| Crystal | Space group | Case | Method | Remark | Result |
|---|---|---|---|---|---|
| Sc₂IrPtIn₄ | Amm2 | neutral scandium vacancy (V_Sc) (next to 2 Pt), 24-atom cell | SCAN+rVV10 | - | density of states within about 0.4 eV of the Fermi level 0.455 states/eV per atom |
| BaLaZn₂Si₂ | P3̄m1 | substitutional gallium impurity at the zinc site (Ga_Zn), 1 in 8 | DFT-r2SCAN | - | density of states within about 0.4 eV of the Fermi level 0.457 states/eV per atom |
| Ta2W9Mo | I4/mmm | neutral Ta vacancy, 24-atom cell | DFT-HSE06 | - | density of states within about 0.4 eV of the Fermi level 0.419 states/eV per atom |
| Ti₂CSi MAX phase | - | substitutional gallium impurity at the silicon site (Ga_Si), 5.56% Ga | mBEEF | - | density of states within about 0.4 eV of the Fermi level 0.364 states/eV per atom |
| Y₆Ni₆AlGa₂ | Immm | - | DFT-PBEsol | - | density of states within about 0.4 eV of the Fermi level 0.776 states/eV per atom; energy of mixing from Y2Ni2Ga and Y2Ni2Al in the Immm structure -0.228 meV/atom |
| Pd4GeSe8 | R-3m | neutral Pd vacancy (site 2 of 2), 26-atom cell | DFT-r2SCAN | - | density of states within about 0.4 eV of the Fermi level 0.434 states/eV per atom |
| Co3N | P6322 | Br substituting for N, 1 in 6 | DFT (LDA) | - | density of states within about 0.4 eV of the Fermi level 1.332 states/eV per atom; spin polarisation near the Fermi level -33.49 %; net spin moment of the cell 12.63 μB; largest spin moment on one atom 0.749 μB |
| Ti₅Ru₆Al | Immm | - | DFT-HSE06 | - | density of states within about 0.4 eV of the Fermi level 0.226 states/eV per atom |
| Mg₃Ag₄Al | I4/mmm | - | SOGGA | - | density of states within about 0.4 eV of the Fermi level 0.237 states/eV per atom |
| Ta₂Ti₃Nb₄ | Fmmm | - | DFT-PBEsol | - | density of states within about 0.4 eV of the Fermi level 1.565 states/eV per atom; highest zone-centre vibration of the computed cell 203.1 cm⁻¹ |
| TiPt3Se8 | P-3m1 | neutral Pt vacancy (site 2 of 2), 36-atom cell | GFN1-xTB (tight binding) | - | density of states within about 0.4 eV of the Fermi level 0.736 states/eV per atom |
| Nb₃SiN | Cmcm | neutral interstitial boron atom (Bᵢ), 30-atom cell | rMS-RPBEl | - | density of states within about 0.4 eV of the Fermi level 0.458 states/eV per atom |
| Ca₃Au₈Sn₃ | P1̄ | neutral gold-on-tin antisite defect (Au_Sn) (8-fold site), 28-atom cell | vdW-DF2 | - | density of states within about 0.4 eV of the Fermi level 0.391 states/eV per atom |
| Ta5Nb2C7 | R-3m | Cl substituting for C (site 3 of 4), 14.3% Cl | DFT-r2SCAN | - | density of states within about 0.4 eV of the Fermi level 0.303 states/eV per atom |
| CrRu2Sn | R-3m | - | MGGAC | doubtful: the average over energy may be far from the value at the Fermi level itself, and can even change the other way | density of states within about 0.4 eV of the Fermi level 0.321 states/eV per atom |
| Th3P4-type La₃Te₄ | - | substitutional chlorine impurity at the tellurium site (Cl_Te), 1 in 16 | DFT-r2SCAN | - | density of states within about 0.4 eV of the Fermi level 0.731 states/eV per atom |
| Mn₆Co₅Ni | Immm | neutral manganese vacancy (V_Mn) (next to 7 Co and 1 Ni), 24-atom cell | DFT-HSE06 | doubtful: the cells may be in different spin or electronic states, so their differences needn't come from the stated change | density of states within about 0.4 eV of the Fermi level 0.313 states/eV per atom; spin polarisation near the Fermi level -41.18 %; net spin moment of the cell 58.61 μB |
| La4SnPTe2 | P2/m | - | vdW-DF-cx | - | density of states within about 0.4 eV of the Fermi level 0.370 states/eV per atom |
| Ba2Nb5O9 | P4/mmm | Ag substituting for Nb (5-fold site), 1 in 10 | AM05 | - | density of states within about 0.4 eV of the Fermi level 0.147 states/eV per atom |
| WRu₂Ni | P4/mmm | substitutional gold impurity at the nickel site (Au_Ni), 1 in 8 | r²SCAN+SOC | - | density of states within about 0.4 eV of the Fermi level 0.670 states/eV per atom |
| Sc4CNO2 | I4/mmm | neutral Sc vacancy (next to 2 C, 2 N and 2 O), 40-atom cell | DFT-PBEsol | - | density of states within about 0.4 eV of the Fermi level 0.176 states/eV per atom |
| HfZr₄TiN₆ | P3m1 | neutral nitrogen vacancy (V_N) (site 6 of 6), 36-atom cell | DFT-PBEsol | - | density of states within about 0.4 eV of the Fermi level 0.348 states/eV per atom |
| Nb3Si2 | P4/mbm | - | DFT-HSE06 | - | density of states within about 0.4 eV of the Fermi level 0.439 states/eV per atom |
| HfTi3C2N2 | R-3m | - | DFT-HSE06 | - | density of states within about 0.4 eV of the Fermi level 0.257 states/eV per atom |
| AgCuNiSn | R3̄m | - | r²SCAN+rVV10 | - | density of states within about 0.4 eV of the Fermi level 0.399 states/eV per atom |
| Hf₃Zr₂Se₆Te₄ | P3m1 | - | r²SCAN+D3(BJ) | - | density of states within about 0.4 eV of the Fermi level 0.201 states/eV per atom |
| BaCaCoN₂ | C2/m | substitutional sulfur impurity at the nitrogen site (S_N) (5-fold site), 12.5% S | DFT-r2SCAN | - | density of states within about 0.4 eV of the Fermi level 0.391 states/eV per atom; spin polarisation near the Fermi level -31.09 %; net spin moment of the cell 6.707 μB; largest spin moment on one atom 1.446 μB |
| PdAl2 | Pnma | Ge substituting for Al (10-fold site), 1 in 16 | DFT-HSE06 | - | density of states within about 0.4 eV of the Fermi level 0.196 states/eV per atom |
| ordered Mg₀.₂₅Zn₀.₇₅La | Pmmm | substitutional strontium impurity at the lanthanum site (Sr_La) (next to 6 La, 2 Mg and 6 Zn), 1 in 16 | vdW-DF3-opt1 | - | density of states within about 0.4 eV of the Fermi level 0.974 states/eV per atom |
| Sn₅SiGe₆ | P1 | neutral germanium-on-tin antisite defect (Ge_Sn) (next to 1 Ge, 2 Si and 1 Sn), 24-atom cell | WC | - | density of states within about 0.4 eV of the Fermi level 0.104 states/eV per atom |
| Ti₇RhAl₄C₄ | C2/m | close pair | DFT-r2SCAN | - | density of states within about 0.4 eV of the Fermi level 0.400 states/eV per atom; interaction energy of the pair (negative for attraction) -0.762 eV |
| Y₂PdAu₃Ga₄ | P4̄m2 | neutral gold vacancy (V_Au) (5-fold site), 30-atom cell | DFT-HSE06 | - | density of states within about 0.4 eV of the Fermi level 0.407 states/eV per atom |